Computed values

At the DFT (r2SCAN) level, K2Ca3Ge8 (Pm) shows a magnetic moment per atom of 0.0 μB per atom.